DFT results

[DFT (PBE)] As2 P4 Pb1 Sn2 Zn3 in I212121: mass per unit volume = 5.134 g cm⁻³, average nearest-neighbor distance ⟨dNN⟩ = 2.459 Å, a = 5.841 Å, lattice parameter b = 5.844 Å, c-axis length = 34.66 Å, average distance between P and its 4 nearest neighbours = 2.495 Å
[MACE-MPA-0 (machine-learned potential)] chalcopyrite CuGaTe2 (110), 8.5 Å thin film: specific surface energy = 0.29 J/m^2
[DFT (PBE)] PtPdGe2 in Pmn21, (100) surface, 3.7 Å film: workfunction = 4.83 eV
[DFT (r2SCAN)] α-cristobalite-like CO2 (101), 9.9 Å thin film: specific surface energy = -0.11 J/m^2
[HSEsol] Li1 Na1 S1 in F-43m: calculated band gap Eg = 3.99 eV
[DFT (PBE)] Cd2Zn5O7 in R3m, neutral Zn vacancy (site 3 of 5), 42-atom cell, from the pure elements: formation enthalpy = 5.20 eV
[DFT (r2SCAN)] Al3 Ta1 in Cmmm: DOS within ~0.4 eV of EF = 0.442 states/eV per atom
[PET-MAD-S 1.6 (machine-learned potential)] I1 P1 Zn2 (11-20) in R3m, 6.0 Å thin film: specific surface energy = 0.38 J/m^2
[PBEsol+D3] Cs2NaInCl6 in Fm-3m, (110) surface, 11.1 Å film (remark: doubtful: it includes the strain energy of another functional's geometry): specific surface energy = 0.37 J/m^2
[DFT (PBEsol)] ordered Mg0.2Cd0.2Hg0.6S (100) in Imm2, 6.2 Å thin film: EA = 4.52 eV
[DFT (PBEsol)] Co1 Fe1 Mn1 in P3m1 (remark: doubtful): a = 2.421 Å, c-axis length = 5.954 Å, mass per unit volume = 9.325 g cm⁻³, average nearest-neighbor distance ⟨dNN⟩ = 2.405 Å, min. internuclear distance = 2.397 Å
[DFT (PBE)] ordered Sc0.5Al0.25In0.25N in Pmm2: orientationally averaged electronic relative permittivity εr,∞ = 8.294